Calculated properties

Compound	Symmetry	Case	Theory	Remark	Result
La2Y2Lu2O9	#164	point defect Hf_Y, 1 in 6	PET-OMat-S (machine-learned potential)	-	substitution energy 0.2 eV
Zr2VSe6	-	neutral vanadium-on-zirconium antisite defect in a sheet, 36-atom cell, from the pure elements	DFT-PBEsol	-	defect formation energy 1.9 eV
Sn5SSe4	#12	(100) face, 12.1 Å film	DFT-PBEsol	doubtful: the cells may differ in a second way, such as a distortion that only some of them made, so their differences needn't come from the stated change	electron affinity 4.2 eV
AgNCO	P21/m	Br substituting for C, 1 in 8	DFT-HSE06	-	theoretical widest gap near the Fermi level 2.218 eV; theoretical gap between filled and empty levels 1.363 eV; net spin moment of the cell 1 μB; largest spin moment on one atom 0.379 μB